Computed values

Formula	Space group	Case	Method	Result
Pt1 Ti1 Zn2	Fm-3m, cubic	-	DFT-r2SCAN	share of sunlight that a flat surface absorbs 50 %; transmittance of daylight through a film 10 nm thick 26 %; plasmonic quality −ε1/ε2 at 300 nm 0.00; reflectance at 300 nm 47 %
Hf1 Te5	Cmcm, orthorhombic	wavelength: 633, thickness: 10	DFT-r2SCAN	share of sunlight that a flat surface absorbs 54 %; transmittance of daylight through a film 10 nm thick 52 %; width of the hyperbolic range of photon energy 0.00 eV; contrast of the reflectance between polarisations at 633 nm 36 points; mean absorption of a small sphere in water from 400 to 700 nm 18.1 μm² per μm³; mean absorption of a small sphere in water from 700 to 1350 nm 3.6 μm² per μm³
AlB2-type TaB2	P6/mmm	-	DFT-r2SCAN	share of sunlight that a flat surface absorbs 22 %; transmittance of daylight through a film 10 nm thick 22 %; plasmonic quality −ε1/ε2 at 633 nm 0.86; reflectance at 633 nm 71 %; contrast of the reflectance between polarisations at 633 nm 6 points
B1 Nb1 Ru1	Pmma, orthorhombic	-	DFT-r2SCAN	share of sunlight that a flat surface absorbs 43 %; transmittance of daylight through a film 200 nm thick 0.00 %; plasmonic quality −ε1/ε2 at 555 nm 0.00; reflectance at 555 nm 57 %; contrast of the reflectance between polarisations at 555 nm 2 points
ZrSe5	Cmcm	-	r2SCAN+D4	share of sunlight that a flat surface absorbs 58 %; plasmonic quality −ε1/ε2 at 633 nm 0.00; reflectance at 633 nm 45 %; contrast of the reflectance between polarisations at 633 nm 33 points
Au1 C3 Ta2 V2	P6_3/mmc, hexagonal	-	DFT-r2SCAN	share of sunlight that a flat surface absorbs 41 %; transmittance of daylight through a film 10 nm thick 21 %; plasmonic quality −ε1/ε2 at 633 nm 0.06; reflectance at 633 nm 58 %; mean ε2 of the transitions between bands from 800 to 2500 nm 48.0; mean absorption of a small sphere in water from 700 to 1350 nm 3.6 μm² per μm³